At the r2SCAN meta-GGA level, the (121) surface of parakeldyshite (Na2ZrSi2O7) (P-1) shows a surface energy γ of 1.11 J/m².
According to r2SCAN meta-GGA, the (001) surface plane of Nb₃Pd (Cmmm, #65) has a surface energy γ of 1.88 J/m².
According to r2SCAN meta-GGA, the (112) surface of TmMnGe (Pnma) has a surface energy γ of 1.35 J/m².
At the r2SCAN meta-GGA level, the (-111) surface plane of Ca₇Zn₂₄PtO₃₂ (P1, #1) shows a surface energy γ of 0.84 J/m².
At the r2SCAN meta-GGA level, the (101) surface plane of Ga₂₄SnSi₅O₄₈ (P2/m, #10) shows a surface energy γ of 0.92 J/m².
According to r2SCAN meta-GGA, the (111) surface of LiNdSn2O6 (Pmc21) (remark: may be polar) has a surface energy γ of 1.40 J/m².
At the r2SCAN+rVV10 level, the (0001) surface plane of TlBi₂Se₄ (R-3m, #166) shows a surface energy γ of 0.17 J/m².
According to r2SCAN meta-GGA, the (100) surface plane of Co₂₀Al₃B₆ (Fm-3m, #225) has a surface energy γ of 2.62 J/m².
At the r2SCAN+rVV10 level, the (001) surface plane of Pr₂ZnBi₄ (P-4m2, #115) shows a surface energy γ of 0.90 J/m².
According to r2SCAN meta-GGA, the (101) surface plane of Ca₃YPt₄ (I4/mmm, #139) has a surface energy γ of 1.01 J/m².
At the r2SCAN meta-GGA level, the (100) surface of Ca2Hf3O8 (C2/m) shows a surface energy γ of 0.83 J/m².
At the r2SCAN meta-GGA level, the (0001) surface plane of RbPrO₂ (R-3m, #166) shows a surface energy γ of 0.56 J/m².
According to r2SCAN meta-GGA, the (101) surface of Ag16GaB15Se32 (I-4) (remark: perhaps lowered by a distortion) has a surface energy γ of 0.28 J/m².
According to r2SCAN+rVV10, the (11-20) surface plane of Ga₃O₃(PO₄) (R3m, #160) has a surface energy γ of 2.13 J/m².
According to r2SCAN meta-GGA, the (11-2) surface plane of Mg₄Ti₅GeO₁₆ (Cm, #8) has a surface energy γ of 1.17 J/m².
According to r2SCAN meta-GGA, the (13-1) surface plane of Sr₈CrHf₇N₁₆ (C2/m, #12) has a surface energy γ of 0.75 J/m².
According to r2SCAN meta-GGA, the (10-1) surface plane of Ag₂InGaO₄ (C2/m, #12) has a surface energy γ of 0.81 J/m².
At the r2SCAN meta-GGA level, the (01-1) surface plane of Au₉Si₂O₈(NO₃) (P1, #1) (remark: may be polar) shows a surface energy γ of 0.23 J/m².
According to r2SCAN+rVV10, the (100) surface plane of Co₄Be₃Ge (P4/mmm, #123) (NSP calculation) has a surface energy γ of 2.98 J/m².
At the r2SCAN meta-GGA level, the (130) surface of Ti3PN (Cmcm) shows a surface energy γ of 1.59 J/m².
At the r2SCAN+U level, the (100) surface plane of NaCu(SO₄)F (C2/c, #15) shows a surface energy γ of 0.20 J/m².
According to r2SCAN meta-GGA, the (001) surface plane of Sc₇Pt₂S₂ (Imm2, #44) has a surface energy γ of 1.08 J/m².
At the r2SCAN+rVV10 level, the (001) surface plane of Cd₂InBi₅ (C2/m, #12) (remark: perhaps lowered by a distortion) shows a surface energy γ of 0.46 J/m².
According to r2SCAN meta-GGA, the (001) surface plane of Fe₂Co (I4/mmm, #139) has a surface energy γ of 2.85 J/m².